DFT results

Calculations on Sr2ZnTeO6 [C2/m] with SevenNet-0 (machine-learned potential) yield a G_VRH of 38.63 GPa, a VRH Young's modulus of 104.2 GPa, an isotropic Poisson ratio (VRH) of 0.349, a polycrystalline longitudinal sound velocity of 5.318 km s⁻¹, a transverse elastic wave velocity in the polycrystal of 2.558 km s⁻¹ and a θ_D from elastic constants of 363.6 K.

Calculations on NiIr5 [P-6m2] with PET-OMat-S (machine-learned potential) yield a G_VRH of 119.0 GPa, a VRH Young's modulus of 316.6 GPa, an elastic constant C11 of 530.7 GPa, an elastic constant C12 of 208.0 GPa, an elastic constant C13 of 201.5 GPa and an elastic constant C33 of 511.6 GPa.